DFT results

Formula  Symmetry  System  Functional  Remark  Result
Sc3RhAl3Si2  P-62m  Sn atom occupying an Al lattice site, 1 in every 9 substituted  GGA-PBEsol  -  substitution energy E_sub 0.85 eV
mercury thioindate  I4_1/amd  neutral S interstitial, relative to the pure elements, supercell of 28 atoms  HSE  doubtful: it includes the strain energy of another functional's geometry  E_f 1.70 eV
MnNiN2  I-42d  Fe substituting for Ni, 1 in 8  TM  doubtful: it includes the strain energy of another functional's geometry  substitution energy E_sub -0.70 eV
HfTi2VO8  Immm  (001) surface plane, 9.9 Å thick film  HISS  -  maximum site-projected spin moment 0.861 μB